Computed values

Within GW (G0W0 from r²SCAN), Be2GeSiN4 [I-4, #82] is found to have a calculated Eg^dir of 5.51 eV, a Z(VBM) of 0.81, a renormalisation factor Z at the conduction-band minimum of 0.85, a calculated Eg (with SOC) of 5.39 eV and a calculated minimum vertical band gap in the presence of SOC of 5.50 eV.

CaMnTi8P12O48 [R-3, #148] was studied in r²SCAN+U, where its calculated electronic band gap equals 3.04 eV.

Be2ZnCsF8 [R-3, #148] was studied in DFT (r2SCAN), where its Zn atomic magnetic moment μ(Zn) equals 0.23 μB.

PuBaBr6 [R-3, #148] was studied in r²SCAN+U, where its DOS-weighted average of E − E_VBM over occupied Br 4p states equals -1.13 eV.

Within DFT (r2SCAN), SnCdLaH [P4/nmm, #129] is found to have a maximum ρλ over the transport axes of 170 ×10⁻¹⁶ Ω m².

FeMg3O4 [Fmmm, #69] was studied in DFT (r2SCAN), where its average spin moment per Fe atom including induced moments equals 3.9 μB.

Within r²SCAN+U, CdWSbO6 [P42nm] is found to have a cadmium electric field gradient (Vzz) of -8.73 ×10²¹ V/m², a Cd-site field-gradient asymmetry parameter of 0.57, a tungsten electric field gradient (Vzz) of -13.8 ×10²¹ V/m², a W-site field-gradient asymmetry parameter of 0.48, an antimony electric field gradient (Vzz) of -11.2 ×10²¹ V/m² and a Sb-site field-gradient asymmetry parameter of 0.62.

Within DFT (r2SCAN), Sn2In6Sr [P4/mmm, #123] is found to have a calculated Eg (with SOC) of 0.00 eV.

SnAgYb [P-6m2, #187] was studied in DFT (r2SCAN), where its plasma energy ħω_p equals 1.99 eV, its RMS Fermi velocity equals 2.25 ×10⁵ m/s, its ρλ equals 33.1 ×10⁻¹⁶ Ω m², its lowest Drude plasma frequency equals 1.66 eV, its maximum plasma frequency equals 2.13 eV and its ρ × λ (best axis) equals 28.8 ×10⁻¹⁶ Ω m².

Er3Pt4 [R-3] was studied in DFT (r2SCAN), where its plasma energy ħω_p equals 3.03 eV, its RMS Fermi velocity equals 4.60 ×10⁵ m/s, its ρλ equals 26.6 ×10⁻¹⁶ Ω m², its lowest Drude plasma frequency equals 2.93 eV, its maximum plasma frequency equals 3.22 eV and its ρ × λ (best axis) equals 23.5 ×10⁻¹⁶ Ω m².

Ir2TiScLa [I-4m2, #119] was studied in DFT (r2SCAN), where its formation energy per atom equals -0.85 eV atom⁻¹.

Within r²SCAN+rVV10, ScY2Cs3S6 [C2/m, #12] is found to have an a-axis hole effective mass of 0.70 m₀, a m*h,b of 0.70 m₀ and an effective mass of holes along c* of 5.0 m₀.

Within DFT (r2SCAN), alpha-Zr5Si4 is found to have a zirconium 4d occupation number per atom of 3.2, a DOS-weighted average of E − EF over occupied Zr 4d states of -1.91 eV, a silicon 3p occupation number per atom of 2.9 and a DOS-weighted average of E − EF over occupied Si 3p states of -2.88 eV.

Within DFT (r2SCAN), RhCo2Zr3 [P4/mmm, #123] is found to have a G-modulus of 58.3 GPa, a modulus of elasticity of 155 GPa, a Poisson ratio (ν) of 0.33, a ρ_calc of 8.08 g/cm3, a bulk modulus (K) of 148 GPa and a universal anisotropy of 0.03.

ilmenite-type magnesium metastannate [R-3, #148] was studied in DFT (r2SCAN), where its splitting of the top two valence bands equals 0.00 eV.

NiAg2Rb3F9 [P-3m1, #164] was studied in r²SCAN+U, where its G-modulus equals 28.2 GPa, its modulus of elasticity equals 74.8 GPa, its Poisson ratio (ν) equals 0.33, its ρ_calc equals 5.03 g/cm3, its bulk modulus (K) equals 72.2 GPa and its universal anisotropy equals 0.34.